| Compound | Functional | Result |
|---|---|---|
| Si(001)/SiO2 interface (model A) with Si hopping via O-Si⁴⁺-O around site 16 (θ(Si-O-Si) = 140°, 162°) | HSE06 (CP2K, on relaxed structures) | E_form vs. the atom in crystalline Si 2.72 eV; reaction energy of the hop 1.14 eV |
| vacancy-containing Σ3(111) Mo grain boundary (small-volume atomic site vacant) | r2SCAN | ΔE_seg per defect -3.12 eV; specific grain-boundary energy 1.98 J/m^2; excess volume per unit grain boundary area 0.307 Å; specific resistance AR 0.779 fΩ m² |
| boron replacing silicon at site 1 (surrounded by 2 Ge and 2 Si) in atomic layer 1 of sample 13 of an amorphous Ti0.50(Si,Ge)0.50 contact on Si0.5Ge0.5 | HSE06+SOC | segregation energy with respect to a bulk site -0.7 eV; n-SBH change 0.08 eV |
| Ru (10-13) GB with O interstitials at sites 1 and 3 | r2SCAN (our DFT code, on a learned potential's structure) | specific resistance AR 0.84 fΩ m² |
| Σ19(331) boundary in copper with carbon occupying interstitial position 1 | r2SCAN | ΔE_seg per defect -0.6 eV; excess volume per unit grain boundary area 0.424 Å |
| Cu Σ9(114) GB (model 2) with an interstitial S atom at position 2 | r2SCAN (VASP, on a learned potential's structure, cutoff ev: 450, mesh ang: 32) | ΔE_seg per defect -0.16 eV |